First-principles data

Within r²SCAN+rVV10, trimethoxy(propyl)silane adsorbed on TiN(111), with a full layer of O in the places of the next N, and H on one O in three (0.93 nm² cell) (remark: includes a surface proton's move) is found to have a closest approach of the molecule's O to any surface H atom of 1.64 Å and a net charge of the adsorbed molecule by Bader charge analysis of 0.06 e.

Within HSE06 on r²SCAN geometries, an In atom (bonded to 6 O at 2.09 to 2.44 Å) in amorphous In-Zn oxide (In:Zn = 1:3) (defect-free, quenched sample 4) (remark: such values missed their lab check, which had only other elements; a learned potential made the glass; the sign means little, as η is near 1) is found to have a C_Q (e²qQ/h) of ¹¹⁵In of -208 MHz.

Within HSE06 on r²SCAN geometries, an In atom (bonded to 6 O; 3.59 Å from the defect) at interstitial H (charge -1; as H on metal; nearest metals Zn at 1.7 Å, In at 1.9 Å, Zn at 2.4 Å, In at 3.1 Å and Ga at 3.5 Å) in amorphous-phase InGaZnO<sub>4</sub> (remark: such values missed their lab check, which had only other elements; a learned potential made the glass; usually not the lowest form at this charge) is found to have a C_Q (e²qQ/h) of ¹¹⁵In of -151 MHz.

the reaction Rh(EtCp)(chd)(g) + 13/2 N2H4(g) → Rh(s) + 13 HCN(g) + 15 H2(g) (chd: 1,3-cyclohexadiene) was studied in ωB97M(2) with measured sublimation enthalpies (remark: the same calculation in ωB97M-V missed its lab check), where its reaction enthalpy ΔH at T = 298 K equals 10.27 eV.

Within r²SCAN ΔSCF on r²SCAN+rVV10 geometries, a Cl atom (bonded to Hf of the surface; accepting an H bond from O) of reacted SOCl2 (split into ClO2S (with O from the slab, on Hf) and Cl (on Hf)) on a-HfO<sub>2</sub> (6.7 OH/nm²) (θ = 0.84 nm⁻²) (remark: its lab check passed, but had no case like this; one small patch, and a learned potential made the glass; other products may be lower) is found to have a Cl 2p3/2 core-electron binding energy (CEBE) from the adsorbate-free substrate's vacuum level on a scale anchored to one measured line of 201.96 eV.

Within scalar-relativistic PBE0, the gallium–germanium neutral-atom pair in isolation (lowest-lying state found, measured from the free-atom dissociation limit) (remark: not checked against measurements) is found to have a pair interaction energy at an interatomic distance of 2 Å of -1.072 eV and a pair interaction energy at an interatomic distance of 2.2 Å of -2.077 eV.

Ir<sub>80</sub>Al<sub>20</sub> in amorphous form (melted and then quenched) was studied in DFT (PBEsol) (remark: a learned potential made the glass), where its Al-to-closest-Al separation (typ.) equals 2.99 Å, its typical nearest-neighbour distance from Al to Ir equals 2.47 Å and its Ir-to-closest-Ir separation (typ.) equals 2.59 Å.

one Mo atom on free-standing monolayer 1H-MoSe2 with O in place of one Se of the upper face was studied in r²SCAN+rVV10 (remark: not checked against measurements; assumes that the spin changes freely), where its barrier to cross the sheet from its most stable binding site equals 2.03 eV.

Within r²SCAN+rVV10, the reaction O-H* + HfI4 → O-HfI3* + HI at a full inhibitor layer of acetic acid (bound by AcOH + OH* → C2H3O2* + H2O; 3.4 per nm²), less one molecule per cell, on a-SiO<sub>2</sub> (4.1 OH/nm²) (1.45 nm² periodic slab model) (remark: not checked against measurements; one patch of a glass that a learned potential made; the slab has a lower form) is found to have a ΔE, separated reactants → adsorbed products of -1.10 eV.

Within PBE0-D3(BJ)//ωB97X-D3(BJ), the gas-phase reaction MoOCl4 + Si(NH2)(OSiH3)3 → Mo(NHSi(OSiH3)3)(OH)Cl4 (second reactant: a molecular model of an amino group on oxide; surface modeled: silicon oxynitride) (remark: not checked against measurements) is found to have a ΔH<sub>rxn</sub> at 298 K of 47.5 kJ/mol.

Within optB88-vdW//rev-vdW-DF2, WF* dissociation to W* and F* on the W(110) surface (remark: the same calculation in rev-vdW-DF2 missed its lab check) is found to have a forward barrier E<sub>a</sub>,fwd, referenced to the adsorbed reactant of 0.93 eV.

Within r²SCAN+rVV10, antimony-doped Hf<sub>0.5</sub>Zr<sub>0.5</sub>O<sub>2</sub>, monoclinic P21/c polymorph, 12.5% cation-site substitution, 3.12% of O sites vacant as compensation (zero pressure, one Hf<sub>14</sub>Zr<sub>14</sub>Sb<sub>4</sub>O<sub>62</sub> SQS) is found to have an effective coordination of Sb atoms of 4.2, an average length of bonds to Sb of 2.098 Å, an effective coordination of Hf atoms of 6.4, an average length of bonds to Hf of 2.116 Å, an effective coordination of Zr atoms of 6.5 and an average length of bonds to Zr of 2.136 Å.

the gas-phase dissociative ionization e⁻ + nPrOH → CH2CH2OH + CH3⁺ + 2 e⁻ (parent molecule: 1-propanol) was studied in B2GP-PLYP-D3(BJ)//ωB97X-D3(BJ) (remark: this method's mean absolute error is over its lab check's limit), where its thermodynamic threshold energy at 0 K equals 13.47 eV.

Vacancy-mediated Fe diffusion in CuAl<sub>2</sub> [I4/mcm] (substituting for Al, as a complex with a vacant Al site) was studied in RPBE on r²SCAN geometries (remark: not checked against measurements), where its impurity–vacancy binding energy (positive if attractive) equals 0.07 eV.

Within r²SCAN with HSE06 band edges + a polaron self-interaction correction, Al on Hf's site in HfSiO4 [I41/amd] (remark: a charge may not be stable; this method missed its lab check on levels) is found to have a zero-phonon transition energy for electron capture by the q = 0 defect of 5.92 eV, a relaxation energy for electron capture in charge state 0 of 1.21 eV, a mean phonon energy of the q → q − 1 electron-capture transition with q = 0 of 74 meV, a lower bound on the HR factor for electron capture at charge 0 of 16.5, a classical barrier for electron capture by multiphonon emission at a center of charge 0 of 4.56 eV and a photoluminescence linewidth at 300 K for recombination of a conduction-band electron with the defect in charge state 0 of 0.75 eV.

Within LAK on r²SCAN geometries, a Zn atom (bonded to 4 O at 1.91 to 2.07 Å) in amorphous oxide of In and Zn in the atomic ratio 1:2 (defect-free, melt-quenched sample 1) (remark: such values missed their lab check; a learned potential made the glass; the sign means little, as η is near 1) is found to have a QCC C_Q for Zn-67 of 20.4 MHz.